Simulation summary

| Formula | Symmetry | Case | Theory | Remark | Result |
|---|---|---|---|---|---|
| molybdenum | Im$\bar{3}$m | substitutional Ti-S pair (both on Mo sites), supercell with 108 lattice sites | RPBE on rescaled r2SCAN geometries | the same calculation in r2SCAN missed its lab check on indium's pairs in Cu and Ag | maximum binding energy among the configurations examined (attraction positive) 0.079 eV |
| the gas-phase protolysis Al(CH3CH(CH3)O)(CH3)Cl + HCl → Al(CH3CH(CH3)O)Cl2 + CH4 | - | - | CCSD(T)//ωB97X-D3(BJ) | - | enthalpy change from reactants to products at 298 K -144.8 kJ mol⁻¹ |